First-principles data

## orthorhombic intermetallic Fe$_{3}$CuPtNi$_{7}$ in Pmmm
r²SCAN results
density of states within about 0.4 eV of the Fermi energy: 0.620 states/eV per atom
degree of spin polarisation around E$_{F}$: -55.21 %
G$_{H}$: 94.48 GPa
Hill Young's modulus E$_{H}$: 246.2 GPa
max. atomic spin moment m$_{s}$: 3.294 μ_B
ν$_{H}$: 0.303

## trigonal potassium zinc cobalt hydride K$_{2}$ZnCoH$_{6}$ in P$\bar{3}$m1
HSE06 results
net spin moment: 0.10 Bohr magnetons per atom

## cubic perovskite cesium cadmium fluoride
PBEsol+D3(BJ) results
median of the energy distribution of optical transitions: 12.63 eV

## rhombohedral calcium titanium chloride CaTiCl$_{6}$ in R$\bar{3}$
LC-ωPBE results
theoretical electronic band gap: 8.55 eV

## orthorhombic intermetallic MnFe$_{8}$Pd$_{3}$ in Pmmm
PBEsol results
theoretical electronic band gap: 0.00 eV

## tetragonal intermetallic LaMnIn$_{5}$ in P4/mmm
PBEsol results
net spin moment: 0.38 Bohr magnetons per atom

## orthorhombic intermetallic PtFeNi$_{4}$ in Pmmm
r²SCAN results
remark: doubtful: it includes the strain energy of another functional's geometry
ΔH$_{f}$: -0.10 eV/atom

## η2-AlCu in C2/m, +2.25% biaxial strain in the (001) plane
r²SCAN results
lattice parameter a: 12.24 angstrom
unit cell dimension b: 4.160 angstrom
c lattice constant: 6.835 angstrom
mass density: 5.329 g/cm^3
average nearest-neighbor distance: 2.458 angstrom
shortest Cu nearest-neighbour distance: 2.405 angstrom
observed: unstrained AlCu (η, C2/m): density = 5.31 g/cm³